## Al₂Ba₂O₅ (space group No. 74)
r²SCAN results
per cent change in a-axis length for a unit-cell volume change of 1 per cent: 0.28
per cent change in b-axis length for a unit-cell volume change of 1 per cent: 0.43
percent change in lattice parameter c per 1% change in volume: 0.29